Relaxed structures from a DFT study of interstitial H near the interface of amorphous Al2O3 on bixbyite In2O3(001)

They can include metastable forms and reference structures, such as a clean host or a free molecule. Learned potentials proposed many of the starting structures, and made any amorphous part.

A periodic cell (Al44HIn48O138, charge -1), relaxed in r2SCAN:
231
Lattice="10.1571 0 0 0 10.1571 0 0 0 26.5713" pbc="T T T"
O 6.551 4.014 0.114
O 1.941 4.51 0.177
O 3.862 9.415 0.316
In 2.644 7.715 0.907
In 0.085 4.935 1.015
In 7.87 2.664 1.13
In 7.579 7.708 1.129
In 0.197 9.784 1.06
In 5.259 0.53 1.24
In 2.703 2.793 1.172
In 5.287 5.391 1.171
O 9.303 1.204 2.084
O 1.181 6.402 2.112
O 6.295 9.065 2.116
O 4.192 3.998 2.211
O 3.982 6.757 2.291
O 1.712 9.122 2.393
O 3.642 1.316 2.517
O 8.754 4.117 2.464
O 6.751 6.286 2.486
O 9.059 8.617 2.451
O 6.489 1.704 2.614
O 1.37 3.607 2.633
In 7.817 0.091 3.312
In 2.646 5.215 3.291
In 0.479 7.728 3.633
In 5.504 7.717 3.639
In 4.906 2.654 3.743
In 9.982 2.655 3.659
In 2.657 0.129 3.963
In 7.785 5.201 4.028
O 4.001 8.697 4.726
O 8.743 1.248 4.846
O 1.351 1.686 4.809
O 6.442 3.654 4.803
O 9.102 6.783 4.777
O 6.786 9.158 4.829
O 3.655 4.12 4.886
O 1.731 6.333 4.859
O 9.211 4.011 5.236
O 6.319 6.415 5.211
O 1.251 9.089 5.186
O 4.095 1.309 5.253
In 0.159 0.477 6.205
In 2.692 2.686 6.211
In 7.783 2.678 6.213
In 5.228 4.878 6.223
In 0.159 5.563 6.21
In 2.677 7.759 6.2
In 7.759 7.756 6.192
In 5.235 9.948 6.186
O 9.19 9.099 7.147
O 6.344 1.347 7.157
O 1.28 4.031 7.186
O 4.11 6.426 7.178
O 6.817 4.119 7.535
O 8.74 6.342 7.529
O 3.651 9.19 7.515
O 1.729 1.262 7.559
O 9.13 1.711 7.617
O 1.348 6.797 7.628
O 6.42 8.739 7.595
O 4.039 3.647 7.651
In 7.765 0.149 8.389
In 2.705 5.235 8.423
In 0.513 2.683 8.748
In 4.885 7.783 8.739
In 5.6 2.708 8.768
In 9.96 7.769 8.75
In 2.694 0.155 9.09
In 7.78 5.242 9.09
O 9.139 3.651 9.849
O 6.441 6.827 9.803
O 6.832 1.3 9.912
O 4.041 1.73 9.904
O 1.352 8.747 9.855
O 8.741 9.195 9.907
O 1.738 4.113 9.954
O 3.671 6.37 9.96
O 1.272 1.355 10.34
O 6.392 4.058 10.294
O 9.218 6.421 10.303
O 4.109 9.155 10.283
In 5.236 0.541 11.298
In 2.714 2.693 11.32
In 7.822 2.705 11.282
In 0.171 4.873 11.272
In 5.305 5.637 11.31
In 2.728 7.814 11.273
In 7.73 7.775 11.308
In 0.115 9.982 11.274
O 4.156 4.067 12.143
O 6.36 9.19 12.126
O 1.281 6.428 12.263
O 9.214 1.351 12.389
O 6.891 6.269 12.542
O 6.448 1.836 12.632
O 8.839 4.081 12.634
O 9.139 8.748 12.632
O 1.705 9.182 12.6
O 1.397 3.641 12.739
O 4.065 6.935 12.734
O 3.651 1.35 12.817
In 7.668 0.078 13.423
In 2.735 5.291 13.362
In 4.98 2.808 13.831
In 0.471 7.716 13.793
In 10.044 2.729 13.939
In 7.997 5.328 14.103
In 2.498 0.128 14.152
In 5.215 7.671 14.407
O 3.863 4.324 14.783
O 6.891 8.915 14.849
O 9.007 7.015 14.851
O 6.766 3.601 15.075
O 8.739 1.151 15.179
O 5.809 1.312 15.222
O 1.228 1.506 15.173
O 1.904 6.364 15.163
O 3.986 9.385 15.211
O 6.503 6.194 15.311
O 9.41 4.157 15.381
O 1.079 9.006 15.396
H 4.205 6.757 15.67
Al 7.299 2.034 15.777
Al 7.956 8.014 15.89
Al 10.153 0.2 16.116
Al 4.7 0.444 16.248
Al 6.131 4.788 16.26
Al 3.172 5.123 16.251
O 1.696 4.019 16.461
Al 1.621 7.385 16.64
O 3.6 1.71 16.839
Al 1.906 2.258 16.85
Al 0.113 4.845 16.757
O 9.09 9.088 16.879
O 4.685 4.29 17.135
O 0.081 6.581 17.253
O 7.533 4.895 17.419
O 7.063 7.66 17.38
O 0.608 1.152 17.549
O 7.354 2.091 17.553
O 2.816 6.254 17.629
O 5.608 9.974 17.584
O 1.405 8.622 17.961
Al 9.803 8.181 18.327
Al 4.086 3.138 18.397
Al 8.039 3.502 18.437
O 9.798 4.015 18.392
Al 7.536 6.343 18.404
Al 5.854 8.381 18.527
O 2.319 2.898 18.616
Al 6.528 0.858 18.727
O 4.145 8.124 18.948
Al 0.723 0.762 19.286
Al 3.583 6.34 19.3
O 6.065 6.556 19.307
Al 2.559 8.77 19.267
O 5.015 1.858 19.396
Al 1.036 3.649 19.535
O 8.815 7.003 19.465
O 4.178 4.549 19.622
O 6.807 9.42 19.604
O 9.713 9.567 19.614
O 6.922 3.921 19.711
O 2.426 0.298 19.756
O 7.69 1.454 20.045
O 2.083 7.31 20.125
O 0.226 2.205 20.232
Al 5.871 5.27 20.541
O 1.803 4.788 20.657
Al 8.204 9.867 20.667
Al 3.917 1.04 20.75
Al 6.448 2.571 20.89
O 4.277 6.301 21.161
Al 8.454 6.821 21.244
O 3.057 2.44 21.519
Al 3.594 4.242 21.451
Al 1.493 6.364 21.472
O 5.521 1.211 21.733
Al 9.265 2.283 21.653
O 7.209 5.708 21.7
O 5.403 3.934 21.75
O 7.836 8.405 21.81
O 3.713 9.472 21.751
O 9.95 6.171 21.974
O 9.121 0.544 22.054
O 7.739 2.98 22.087
Al 3.973 7.709 22.182
O 0.193 3.39 22.586
O 2.333 7.314 22.76
O 1.457 0.923 22.934
Al 1.888 2.801 22.914
Al 6.872 4.251 23.043
O 2.803 4.45 23.081
Al 2.91 10.127 23.173
Al 6.896 8.3 23.35
Al 10.136 0.041 23.402
Al 9.917 4.971 23.373
Al 5.692 1.181 23.473
O 5.18 7.738 23.492
O 0.082 8.528 23.928
O 6.856 10.016 23.997
O 4.072 0.893 24.111
O 8.386 4.684 24.122
O 6.128 2.726 24.15
O 6.071 5.383 24.151
O 7.912 7.366 24.422
O 0.863 5.826 24.493
Al 1.725 7.637 24.491
O 2.478 9.291 24.614
O 1.688 2.981 24.69
O 9.467 1.002 24.793
Al 4.824 6.366 24.897
Al 2.404 4.757 25.008
Al 7.458 5.772 25.245
Al 7.893 0.326 25.383
O 3.126 6.782 25.354
Al 9.418 7.751 25.378
Al 0.446 2.168 25.608
Al 5.314 3.229 25.618
O 4.192 4.601 25.566
Al 3.203 0.417 25.729
O 6.029 6.744 26.272
O 0.858 8.024 26.292
O 8.586 9.119 26.305
O 4.222 1.957 26.422
O 6.915 1.166 26.513
O 8.782 6.311 26.509
O 1.57 1.079 26.555
O 9.572 3.176 26.551

A periodic cell (Al44HIn48O138, charge -1), relaxed in r2SCAN:
231
Lattice="10.1571 0 0 0 10.1571 0 0 0 26.5713" pbc="T T T"
O 6.556 4.014 0.124
O 1.948 4.512 0.187
O 3.87 9.415 0.328
In 2.648 7.716 0.913
In 0.091 4.936 1.025
In 7.878 2.667 1.14
In 7.587 7.712 1.137
In 0.203 9.791 1.065
In 2.708 2.795 1.181
In 5.299 5.393 1.185
In 5.265 0.534 1.252
O 9.309 1.21 2.093
O 1.185 6.409 2.116
O 6.301 9.068 2.123
O 4.196 4.002 2.216
O 3.987 6.761 2.297
O 1.715 9.129 2.399
O 3.644 1.321 2.524
O 8.755 4.123 2.471
O 6.756 6.294 2.494
O 9.063 8.627 2.457
O 6.492 1.71 2.624
O 1.371 3.613 2.639
In 7.822 0.098 3.321
In 2.647 5.223 3.296
In 0.481 7.737 3.637
In 5.502 7.727 3.646
In 9.981 2.665 3.669
In 4.907 2.66 3.751
In 2.654 0.139 3.97
In 7.784 5.21 4.036
O 3.997 8.709 4.73
O 1.348 1.695 4.815
O 6.438 3.664 4.812
O 9.099 6.796 4.776
O 6.781 9.172 4.836
O 8.74 1.259 4.856
O 3.652 4.127 4.888
O 1.729 6.345 4.86
O 9.206 4.021 5.243
O 6.317 6.425 5.214
O 1.245 9.102 5.193
O 4.091 1.32 5.259
In 0.155 0.491 6.217
In 2.685 2.699 6.215
In 7.776 2.69 6.222
In 5.218 4.891 6.227
In 0.153 5.579 6.209
In 2.671 7.774 6.206
In 7.753 7.772 6.195
In 5.227 9.958 6.194
O 6.333 1.36 7.168
O 1.271 4.047 7.186
O 4.102 6.441 7.164
O 9.178 9.117 7.157
O 6.799 4.125 7.545
O 8.73 6.357 7.519
O 3.643 9.213 7.524
O 1.724 1.28 7.564
O 9.121 1.727 7.628
O 1.335 6.813 7.624
O 6.413 8.751 7.604
O 4.028 3.658 7.655
In 7.75 0.17 8.398
In 2.687 5.246 8.426
In 4.866 7.802 8.742
In 9.958 7.792 8.748
In 0.508 2.706 8.756
In 5.574 2.71 8.778
In 2.697 0.198 9.105
In 7.763 5.263 9.075
O 9.112 3.67 9.845
O 6.428 6.849 9.819
O 1.342 8.794 9.832
O 6.801 1.301 9.933
O 3.646 6.4 9.918
O 8.736 9.232 9.92
O 4.02 1.773 9.953
O 1.726 4.116 9.963
O 1.266 1.403 10.344
O 6.366 4.08 10.297
O 9.175 6.441 10.277
O 4.112 9.189 10.296
In 5.198 0.566 11.347
In 7.797 2.737 11.287
In 0.14 4.878 11.268
In 5.272 5.631 11.271
In 7.762 7.805 11.275
In 2.688 7.855 11.269
In 0.131 10.034 11.281
In 2.68 2.727 11.388
O 1.231 6.441 12.116
O 4.122 4.105 12.222
O 6.331 9.174 12.211
O 9.202 1.405 12.368
O 6.427 1.854 12.63
O 8.784 4.134 12.642
O 6.864 6.377 12.596
O 4.134 6.933 12.569
O 9.141 8.781 12.635
O 1.708 9.323 12.574
O 1.395 3.718 12.812
O 3.635 1.368 12.885
In 7.719 0.167 13.419
In 2.7 5.457 13.433
In 4.926 2.845 13.84
In 0.497 7.756 13.759
In 5.56 7.787 13.887
In 10.032 2.753 13.952
H 2.342 7.341 14.017
In 7.934 5.351 14.171
In 2.559 0.05 14.286
O 3.939 4.55 14.87
O 8.983 7.033 14.871
O 7.003 9.014 14.87
O 6.708 3.644 15.043
O 4.213 9.095 14.964
O 1.069 1.381 15.112
O 8.68 1.181 15.19
O 5.789 1.352 15.194
O 6.191 6.25 15.258
O 9.369 4.181 15.374
O 1.108 8.911 15.517
O 1.617 5.929 15.599
Al 7.264 2.08 15.776
Al 8.003 8.087 15.927
Al 4.81 0.199 16.048
Al 10.127 0.184 16.119
Al 5.929 4.794 16.183
O 3.348 1.128 16.344
Al 3.032 4.899 16.379
O 1.678 3.731 16.499
Al 0.253 4.921 16.597
Al 1.57 7.35 16.735
Al 1.924 2.018 16.823
O 9.081 9.114 16.941
O 4.616 4.055 17.159
O 7.389 4.908 17.343
O 0.01 6.599 17.373
O 7.04 7.659 17.35
O 7.364 2.124 17.548
O 5.681 10.008 17.508
O 0.599 1.065 17.585
O 3.032 6.25 17.611
O 1.383 8.567 18.068
O 9.821 4.023 18.331
Al 8.054 3.576 18.355
Al 7.449 6.322 18.369
Al 9.761 8.148 18.381
Al 5.869 8.458 18.46
O 2.438 2.75 18.6
Al 4.148 3.202 18.616
Al 6.568 0.884 18.698
O 4.186 8.243 18.931
O 5.915 6.487 19.215
Al 0.714 0.692 19.321
Al 3.838 6.423 19.294
Al 2.573 8.745 19.319
O 5.03 1.822 19.401
Al 1.069 3.589 19.439
O 8.688 6.994 19.48
O 6.811 9.431 19.581
O 6.949 3.928 19.697
O 4.207 4.572 19.714
O 9.695 9.517 19.673
O 2.415 0.263 19.821
O 7.706 1.44 20.057
O 2.236 7.238 20.146
O 0.254 2.18 20.209
O 1.805 4.698 20.628
Al 5.908 5.269 20.592
Al 8.185 9.863 20.69
Al 3.941 0.997 20.78
Al 6.499 2.564 20.902
O 4.401 6.338 21.209
Al 8.475 6.825 21.263
Al 3.617 4.208 21.486
Al 1.554 6.287 21.451
Al 9.292 2.282 21.629
O 3.102 2.412 21.553
O 5.557 1.201 21.742
O 7.239 5.708 21.713
O 5.438 3.915 21.773
O 7.822 8.405 21.827
O 3.743 9.471 21.784
O 9.99 6.166 21.953
O 9.129 0.548 22.061
O 7.773 2.985 22.093
Al 3.992 7.708 22.219
O 0.202 3.382 22.587
O 2.349 7.289 22.759
O 1.465 0.923 22.947
Al 1.888 2.796 22.914
Al 6.897 4.231 23.072
O 2.791 4.468 23.065
Al 2.92 10.134 23.19
Al 10.139 0.044 23.41
Al 9.934 4.971 23.365
Al 6.9 8.3 23.376
Al 5.707 1.177 23.485
O 5.186 7.746 23.543
O 0.093 8.53 23.932
O 6.868 10.016 24.014
O 4.084 0.898 24.125
O 8.407 4.685 24.129
O 6.151 2.72 24.165
O 6.089 5.379 24.159
O 7.928 7.364 24.432
O 0.866 5.828 24.498
Al 1.735 7.629 24.483
O 2.496 9.282 24.62
O 1.701 2.992 24.69
O 9.478 1.005 24.804
Al 4.836 6.362 24.907
Al 2.408 4.77 25.022
Al 7.474 5.772 25.254
Al 7.905 0.331 25.397
O 3.129 6.768 25.359
Al 9.433 7.752 25.387
Al 0.458 2.176 25.61
Al 5.322 3.225 25.628
O 4.198 4.592 25.554
Al 3.212 0.415 25.741
O 6.039 6.739 26.282
O 0.868 8.029 26.298
O 8.596 9.119 26.312
O 4.231 1.957 26.433
O 6.925 1.167 26.526
O 8.792 6.313 26.52
O 1.581 1.083 26.557
O 9.581 3.178 26.559

A periodic cell (Al44HIn48O138, charge +1), relaxed in r2SCAN:
231
Lattice="10.1571 0 0 0 10.1571 0 0 0 26.5713" pbc="T T T"
O 6.5 4.053 0.109
O 1.969 4.531 0.275
O 3.885 9.488 0.339
In 2.682 7.786 0.949
In 7.881 2.711 1.108
In 0.087 4.976 1.079
In 7.606 7.769 1.138
In 0.216 9.847 1.06
In 5.295 0.587 1.241
In 2.709 2.797 1.235
In 5.35 5.446 1.253
O 9.316 1.256 2.082
O 1.202 6.453 2.134
O 6.311 9.109 2.126
O 4.207 4.045 2.225
O 4.009 6.804 2.33
O 1.722 9.181 2.404
O 3.666 1.347 2.54
O 8.742 4.148 2.474
O 6.796 6.352 2.518
O 9.077 8.674 2.461
O 6.508 1.756 2.615
O 1.372 3.645 2.678
In 7.826 0.134 3.313
In 2.658 5.256 3.306
In 0.479 7.772 3.642
In 9.977 2.683 3.672
In 5.519 7.771 3.659
In 4.918 2.686 3.756
In 2.663 0.163 3.982
In 7.79 5.233 4.051
O 1.346 1.709 4.825
O 6.441 3.688 4.821
O 9.105 6.817 4.795
O 4.002 8.73 4.753
O 6.79 9.2 4.847
O 8.741 1.277 4.859
O 3.654 4.147 4.903
O 1.729 6.361 4.875
O 6.313 6.446 5.232
O 1.25 9.115 5.202
O 4.096 1.341 5.273
O 9.205 4.037 5.253
In 0.149 0.499 6.207
In 2.681 2.711 6.213
In 7.773 2.7 6.214
In 5.215 4.906 6.231
In 0.157 5.59 6.208
In 2.669 7.779 6.203
In 7.75 7.784 6.197
In 5.224 9.968 6.194
O 6.332 1.365 7.17
O 1.262 4.053 7.203
O 4.093 6.441 7.202
O 9.181 9.122 7.165
O 6.791 4.124 7.549
O 8.729 6.363 7.546
O 3.636 9.205 7.539
O 1.711 1.283 7.574
O 9.107 1.73 7.632
O 1.337 6.821 7.644
O 6.404 8.752 7.618
O 4.015 3.666 7.672
In 7.746 0.169 8.379
In 2.676 5.245 8.427
In 0.491 2.707 8.741
In 4.853 7.796 8.739
In 9.945 7.785 8.74
In 5.563 2.699 8.754
In 2.665 0.154 9.087
In 7.767 5.243 9.07
O 6.405 6.82 9.82
O 6.78 1.273 9.934
O 4.007 1.721 9.915
O 9.11 3.665 9.857
O 1.317 8.748 9.898
O 8.71 9.215 9.916
O 1.71 4.132 9.989
O 3.62 6.378 9.98
O 1.236 1.359 10.338
O 6.361 4.06 10.291
O 9.191 6.441 10.329
O 4.072 9.143 10.321
In 7.711 7.797 11.238
In 5.186 0.529 11.305
In 2.667 2.654 11.315
In 7.77 2.707 11.255
In 0.125 4.881 11.286
In 5.245 5.598 11.252
In 2.67 7.819 11.307
In 0.097 10.003 11.273
O 4.149 4.003 12.152
O 6.263 9.124 12.225
O 9.16 1.369 12.363
O 1.213 6.41 12.413
O 6.409 1.81 12.628
O 8.739 4.116 12.62
O 6.794 6.365 12.585
O 9.053 8.789 12.613
O 1.346 3.619 12.731
O 4.006 6.855 12.707
O 1.655 9.193 12.667
O 3.607 1.297 12.849
In 2.739 5.192 13.295
In 7.648 0.136 13.418
In 0.334 7.805 13.776
In 4.914 2.728 13.854
In 9.959 2.717 13.888
In 5.559 7.734 13.882
In 7.865 5.306 14.126
In 2.535 0.083 14.281
O 3.79 4.279 14.807
O 8.891 6.998 14.853
O 6.956 8.966 14.891
H 3.076 7.263 15.013
O 4.099 8.941 15.012
O 1.033 1.439 15.082
O 6.696 3.544 15.082
O 8.653 1.108 15.2
O 5.76 1.203 15.189
O 6.105 6.128 15.246
O 2.398 6.58 15.236
O 9.321 4.149 15.307
O 1.067 8.928 15.457
Al 7.213 1.966 15.78
Al 7.983 8.076 15.955
Al 4.751 0.078 16.077
Al 10.108 0.194 16.098
O 3.313 1.127 16.227
O 1.614 3.926 16.345
Al 6.077 4.73 16.266
Al 3.144 4.871 16.357
Al 1.901 2.1 16.695
Al 0.017 4.726 16.71
Al 1.639 7.318 16.781
O 9.111 9.074 16.943
O 4.662 4.077 17.127
O 0.134 6.447 17.106
O 7.498 4.861 17.395
O 7.057 7.586 17.357
O 0.624 1.092 17.534
O 7.269 2.048 17.542
O 2.839 6.106 17.643
O 5.557 9.869 17.575
O 1.415 8.503 18.093
O 9.764 3.9 18.3
O 2.445 2.817 18.415
Al 7.995 3.432 18.428
Al 7.599 6.311 18.407
Al 9.803 8.235 18.422
Al 4.177 3.19 18.581
Al 5.841 8.279 18.583
Al 6.487 0.799 18.708
O 4.119 7.988 18.969
Al 0.758 0.74 19.283
O 4.99 1.79 19.366
Al 1.097 3.61 19.351
Al 3.33 6.209 19.428
O 6.208 6.588 19.392
O 8.913 6.974 19.439
Al 2.599 8.731 19.403
O 6.809 9.401 19.598
O 9.717 9.596 19.636
O 6.917 3.913 19.71
O 4.278 4.56 19.665
O 2.454 0.292 19.762
O 7.699 1.458 20.008
O 0.315 2.222 20.184
O 1.868 4.916 20.229
O 2.111 7.339 20.337
Al 5.952 5.325 20.603
Al 8.207 9.871 20.683
Al 3.947 1.019 20.785
Al 6.513 2.577 20.923
O 4.302 6.269 21.216
Al 8.578 6.804 21.267
Al 3.724 4.246 21.442
O 3.119 2.49 21.509
Al 9.304 2.296 21.601
O 5.559 1.231 21.73
O 7.323 5.69 21.724
Al 1.667 6.172 21.666
O 5.471 3.951 21.792
O 7.9 8.391 21.8
O 3.739 9.505 21.76
O 9.165 0.565 22.027
O 10.056 6.13 22.012
O 7.786 2.973 22.094
Al 3.999 7.726 22.202
O 0.175 3.414 22.528
O 2.51 4.69 22.678
Al 1.853 2.872 22.829
O 1.498 0.987 22.929
O 2.414 7.361 22.878
Al 6.951 4.247 23.093
Al 2.938 0.005 23.2
Al 0.013 0.091 23.404
Al 9.96 4.974 23.422
Al 6.952 8.307 23.353
Al 5.744 1.197 23.482
O 5.228 7.761 23.491
O 0.116 8.584 23.948
O 6.916 10.037 23.98
O 4.117 0.935 24.11
O 6.176 2.747 24.156
O 8.435 4.679 24.177
O 6.13 5.413 24.158
O 7.96 7.381 24.435
O 1.693 3.16 24.607
O 0.872 5.882 24.564
Al 1.765 7.723 24.553
O 2.498 9.373 24.658
O 9.508 1.076 24.781
Al 4.841 6.377 24.893
Al 2.344 4.888 25.168
O 4.124 4.604 25.304
Al 7.49 5.802 25.273
Al 7.94 0.374 25.376
Al 9.454 7.788 25.395
O 3.146 6.828 25.456
Al 0.488 2.27 25.577
Al 5.284 3.287 25.574
Al 3.24 0.493 25.748
O 6.03 6.751 26.287
O 0.886 8.086 26.319
O 8.619 9.166 26.304
O 4.233 2.025 26.425
O 1.606 1.186 26.53
O 6.949 1.198 26.508
O 8.8 6.355 26.543
O 9.603 3.246 26.551

A periodic cell (Al44HIn48O138, net moment 1 μB), relaxed in r2SCAN:
231
Lattice="10.1571 0 0 0 10.1571 0 0 0 26.5713" pbc="T T T"
O 6.484 4.032 0.119
O 1.954 4.516 0.253
O 3.875 9.475 0.344
In 2.673 7.768 0.942
In 7.871 2.696 1.11
In 0.081 4.963 1.069
In 7.596 7.756 1.134
In 0.207 9.831 1.057
In 5.285 0.576 1.244
In 2.7 2.792 1.226
In 5.34 5.436 1.25
O 9.311 1.242 2.085
O 1.195 6.438 2.132
O 6.305 9.099 2.128
O 4.196 4.036 2.223
O 4.002 6.795 2.329
O 1.716 9.17 2.404
O 3.657 1.342 2.54
O 8.736 4.137 2.473
O 6.788 6.34 2.517
O 9.07 8.659 2.461
O 6.5 1.744 2.619
O 1.366 3.637 2.672
In 7.823 0.123 3.317
In 2.652 5.248 3.309
In 0.478 7.764 3.643
In 9.973 2.676 3.674
In 5.516 7.762 3.663
In 4.913 2.681 3.758
In 2.66 0.156 3.984
In 7.79 5.227 4.053
O 1.346 1.706 4.825
O 6.441 3.682 4.821
O 9.104 6.812 4.795
O 4 8.727 4.751
O 6.789 9.193 4.848
O 8.74 1.272 4.861
O 3.654 4.143 4.901
O 1.728 6.36 4.875
O 6.317 6.441 5.23
O 1.248 9.113 5.202
O 4.096 1.337 5.272
O 9.206 4.034 5.253
In 0.153 0.498 6.217
In 2.683 2.708 6.22
In 7.776 2.698 6.225
In 5.219 4.902 6.236
In 0.157 5.588 6.216
In 2.671 7.78 6.212
In 7.754 7.781 6.205
In 5.227 9.968 6.203
O 6.337 1.364 7.175
O 1.267 4.051 7.2
O 4.099 6.443 7.192
O 9.183 9.121 7.169
O 8.731 6.362 7.546
O 3.641 9.209 7.539
O 1.718 1.282 7.577
O 9.116 1.73 7.636
O 6.799 4.128 7.553
O 1.338 6.82 7.643
O 6.41 8.752 7.619
O 4.024 3.665 7.667
In 7.753 0.167 8.398
In 2.684 5.246 8.43
In 4.864 7.797 8.749
In 0.501 2.704 8.758
In 5.572 2.707 8.771
In 9.951 7.788 8.755
In 2.68 0.17 9.102
In 7.771 5.249 9.087
O 6.42 6.829 9.831
O 6.792 1.283 9.937
O 4.016 1.739 9.924
O 9.119 3.667 9.859
O 1.331 8.762 9.882
O 8.725 9.217 9.929
O 1.718 4.129 9.979
O 3.636 6.386 9.96
O 6.37 4.067 10.3
O 9.2 6.438 10.324
O 4.091 9.157 10.315
O 1.254 1.367 10.353
In 5.193 0.542 11.325
In 2.681 2.686 11.346
In 7.788 2.712 11.271
In 0.148 4.883 11.295
In 5.251 5.609 11.276
In 2.682 7.824 11.296
In 7.736 7.795 11.273
In 0.123 9.999 11.301
O 4.138 4.041 12.168
O 6.291 9.143 12.221
O 1.238 6.434 12.335
O 9.183 1.375 12.368
O 6.425 1.821 12.633
O 8.764 4.116 12.626
O 6.809 6.367 12.599
O 9.098 8.773 12.637
O 4.032 6.882 12.678
O 1.684 9.194 12.66
O 3.623 1.311 12.841
O 1.365 3.656 12.755
In 7.681 0.142 13.429
In 2.735 5.281 13.389
In 0.404 7.744 13.8
In 4.922 2.747 13.855
In 9.996 2.728 13.916
In 5.522 7.784 13.891
In 7.898 5.303 14.136
In 2.559 0.069 14.285
O 3.861 4.294 14.816
O 8.913 6.993 14.858
O 6.981 8.975 14.881
O 4.166 9.052 14.979
O 1.058 1.413 15.078
O 6.707 3.594 15.078
O 8.674 1.143 15.196
O 5.795 1.254 15.205
O 6.151 6.177 15.224
O 2.106 6.297 15.248
O 9.344 4.165 15.333
O 1.097 8.91 15.449
Al 7.244 2.02 15.784
Al 7.995 8.076 15.946
Al 4.776 0.139 16.086
Al 10.128 0.183 16.093
Al 5.979 4.756 16.245
O 3.333 1.155 16.263
Al 3.077 4.955 16.296
H 4.704 6.436 16.27
O 1.616 3.873 16.398
Al 1.913 2.096 16.726
Al 0.068 4.778 16.713
Al 1.639 7.309 16.67
O 9.123 9.073 16.922
O 4.62 4.031 17.123
O 0.074 6.515 17.189
O 7.43 4.877 17.381
O 7.06 7.606 17.357
O 0.623 1.083 17.529
O 7.3 2.055 17.553
O 5.565 9.886 17.581
O 2.764 6.092 17.68
O 1.443 8.503 18.03
O 9.756 3.944 18.307
Al 7.985 3.48 18.396
Al 7.583 6.316 18.394
Al 9.842 8.141 18.364
O 2.43 2.771 18.475
Al 4.154 3.18 18.572
Al 5.837 8.284 18.574
Al 6.506 0.801 18.712
O 4.122 7.98 18.972
Al 0.748 0.706 19.269
O 5.002 1.798 19.384
Al 1.08 3.591 19.357
Al 3.334 6.209 19.41
O 6.198 6.584 19.393
Al 2.583 8.708 19.355
O 8.889 6.949 19.452
O 6.803 9.392 19.599
O 9.726 9.538 19.609
O 6.925 3.899 19.717
O 4.273 4.556 19.659
O 2.447 0.262 19.767
O 7.704 1.429 20.041
O 0.288 2.192 20.167
O 1.87 4.868 20.28
O 2.091 7.322 20.313
Al 5.934 5.303 20.587
Al 8.221 9.829 20.66
Al 3.928 1.005 20.776
Al 6.485 2.555 20.912
O 4.279 6.258 21.216
Al 8.556 6.778 21.254
Al 3.684 4.239 21.428
O 3.097 2.473 21.514
Al 9.259 2.263 21.563
O 5.533 1.216 21.737
O 7.298 5.671 21.732
Al 1.65 6.165 21.651
O 5.443 3.937 21.786
O 7.89 8.366 21.8
O 3.734 9.491 21.774
O 9.163 0.533 22.018
O 10.04 6.112 22.007
O 7.754 2.944 22.102
Al 3.984 7.716 22.194
O 0.146 3.384 22.507
O 2.499 4.672 22.716
Al 1.826 2.85 22.817
O 1.488 0.967 22.94
O 2.396 7.349 22.869
Al 6.929 4.234 23.078
Al 2.931 10.15 23.203
Al 6.939 8.289 23.343
Al 0.001 0.074 23.397
Al 9.945 4.948 23.404
Al 5.73 1.184 23.479
O 5.215 7.739 23.49
O 0.106 8.569 23.951
O 6.9 10.018 23.981
O 4.108 0.918 24.123
O 6.162 2.729 24.163
O 8.422 4.663 24.169
O 6.116 5.39 24.165
O 7.945 7.368 24.436
Al 1.752 7.707 24.544
O 1.663 3.137 24.6
O 0.847 5.869 24.561
O 2.49 9.354 24.66
O 9.493 1.053 24.781
Al 4.827 6.363 24.887
Al 2.326 4.862 25.133
O 4.109 4.589 25.31
Al 7.482 5.787 25.262
Al 7.925 0.352 25.373
O 3.134 6.816 25.447
Al 9.445 7.767 25.39
Al 0.469 2.248 25.573
Al 5.271 3.275 25.573
Al 3.23 0.476 25.749
O 6.018 6.738 26.285
O 0.874 8.07 26.322
O 8.609 9.145 26.303
O 4.223 2.012 26.43
O 1.594 1.17 26.529
O 6.945 1.174 26.517
O 8.788 6.337 26.541
O 9.589 3.226 26.552
